{"formula": "BaCuS2", "sg": "P4/nmm", "xc": "PBEsol with the coupling to phonons", "linear specific heat coefficient [mJ/(mol K²)]": 4.91}
{"formula": "Na2CaH4", "sg": "Fd-3m", "xc": "a learned potential, on a structure that the potential relaxed and DFT didn't", "MLIP-relaxed volume (no DFT relaxation) [Å³/atom]": 15.68, "MLFF formation energy E_form of the MLFF-optimised structure without DFT re-optimisation [eV per atom]": -0.298, "energy relative to competing phases from a machine-learning potential, on a geometry optimized with the potential but not with DFT [meV/atom]": 130}